Simulation summary

* Rb4ZnSb2 (space group R-3m): DFT-HSE06 cell volume per atom 48 Å3/atom
* Ga8As5Sb3 (space group R3m): DFT-r2SCAN crystal density 5.384 g cm⁻³, avg. NN distance r_NN 2.494 angstrom, lattice parameter a 4.136 angstrom, average distance from the Ga site to its 4 nearest neighbors 2.534 angstrom
* CuPF6 (space group Fm-3m): optB88-vdW K_0 43 GPa
* MgHg3S2Se2 (space group Fmm2): DFT-HSE06 calculated min. direct gap 1.001 eV
* beta-Sn (space group I41/amd), +3% uniaxial strain along [110], other dimensions held: DFT-r2SCAN near-Fermi-level density of states (DOS, window half-width ≈ 0.2 eV) 0.464 states/eV per atom, average band velocity magnitude at E_F 13.06 10⁵ m/s, Drude plasma energy ħω_p averaged over directions 8.887 eV, product of resistivity and electron mean free path, averaged over directions 8.876 10⁻¹⁶ Ω m², energy relative to the unstrained structure 6.399 meV atom⁻¹, axial stress under uniaxial loading (tensile positive) 2.350 GPa
* Mo3WO12 (space group P1), -1.5% biaxial strain in the (001) plane: DFT-PBEsol lowest zone-centre optic mode frequency (negative when imaginary) 56.72 cm^-1, ⟨ε_∞⟩ 6.190, mean long-wavelength refractive index 2.488
* Ba2CrTaSO5 (space group I4mm): AM05 (remark: not the ground state) largest on-site spin moment 2.777 Bohr magnetons
* Al2SnSe (space group I-42d), +2% biaxial strain in the (110) plane: TM energy relative to the unstrained structure 6.079 meV atom⁻¹, average in-plane stress (tensile positive) 1.985 GPa
* Zr2NbTiSi4 (space group Pm): DFT-r2SCAN cell volume per atom 16 Å3/atom
* B3 BeS, -1% uniaxial strain along [110]: DFT-HSE06 calculated min. direct gap 6.827 eV
* InGaAl2P4 (space group Cm): DFT-r2SCAN ΔH_f -0.6 eV per atom
* V3Mn6ZnCd2 (space group Cmmm): PBEsol+DMFT long-time d-shell moment in the paramagnet (maximum over sites) 2.816 Bohr magnetons, largest instantaneous d-shell moment m_inst 3.209 Bohr magnetons
* SrPdP (space group P63/mmc): optB88-vdW cell volume per atom 22 Å3/atom
* Mg3Hg3S4Se2 (space group P3m1), on the lattice of Cd3Hg3S4Se2: B3PW91 calculated min. direct gap 1.137 eV
* Ga4AlAsBi4 (space group R3m): DFT-r2SCAN ΔH_f -0.1 eV per atom
* InSnTe3 (space group P-31m): rVV10 cell volume per atom 36 Å3/atom
* SrVF6 (space group R-3m): r2SCAN-L cell volume per atom 13 Å3/atom
* ZrMo2B2 (space group I4/mmm): DFT-r2SCAN out-of-plane (c-axis) ρλ product 13.30 10⁻¹⁶ Ω m²
* PdNiTe4 (space group P2/m), +4.5% shear strain between [001] and [010]: rVV10 (remark: without LO-TO splitting) maximum zone-center phonon frequency (no LO-TO splitting) 196 cm^-1
* In4GeP2S (space group I-42m): DFT-PBEsol (remark: doubtful: the gap is so narrow that the bands may be inverted) m_h* (harmonic average over directions) 0.068 m_e
* SrSnS3 (space group Pnma): PET-OMAD-S (machine-learned potential) cell volume per atom 23 Å3/atom
* InGa3PSb3 (space group P3m1): HISS cell volume per atom 28 Å3/atom
* Sr2ScSbO6 (space group I4/m): DFT-r2SCAN lowest zone-centre optic mode frequency (negative when imaginary) -47.42 cm^-1, ⟨ε_∞⟩ 3.893, mean long-wavelength refractive index 1.973, n_e − n_o 0.020
* Mo4N3 (space group I4/mmm), on the lattice of Nb4N3: DFT-r2SCAN avg. NN distance r_NN 2.175 angstrom, average distance from the Mo site to its first coordination shell 2.206 angstrom
* LaSnO (space group P4/nmm): GAM cell volume per atom 24 Å3/atom
* Sc2SiGeO7 (space group Cm), -2.25% biaxial strain in the (001) plane, other dimensions held: DFT-PBEsol calculated E_gap 4.8 eV
* MgPt5As (space group P4/mmm): DFT-HSE06 (remark: without LO-TO splitting) maximum zone-center phonon frequency (no LO-TO splitting) 269 cm^-1
* YAuIn5 (space group P4/mmm): DFT-PBEsol intrinsic resistivity at 300 K 21 micro-ohm cm
* WAs2 (space group C2/m), -0.5% biaxial strain in the (001) plane: CHGNet 0.3.0 (machine-learned potential) energy relative to the unstrained structure 0.333 meV atom⁻¹, average in-plane stress (tensile positive) -0.565 GPa
* NiPSe3 (space group C2/m), +3.6% biaxial strain in the (001) plane, other dimensions held: PBEsol+DMFT (remark: not the ground state) long-time d-shell moment in the paramagnet (maximum over sites) 1.821 Bohr magnetons, largest instantaneous d-shell moment m_inst 1.882 Bohr magnetons
* SrLa2AlN (space group P4/mmm): DFT-PBEsol ab-plane ρ × λ 24.30 10⁻¹⁶ Ω m², out-of-plane (c-axis) ρλ product 23.43 10⁻¹⁶ Ω m², ν_VRH 0.236, aggregate compressional wave velocity V_P 4.690 km s⁻¹, transverse acoustic velocity v_T in polycrystalline form 2.756 km s⁻¹, θ_D from the mean sound velocity 306.8 K
* Tl2CdZnF6 (space group P4/mmm): DFT-PBEsol elastic stiffness coefficient c33 118.2 GPa, elastic stiffness coefficient c44 17.17 GPa, ν_VRH 0.349, aggregate compressional wave velocity V_P 3.711 km s⁻¹, transverse acoustic velocity v_T in polycrystalline form 1.785 km s⁻¹, θ_D from the mean sound velocity 239.4 K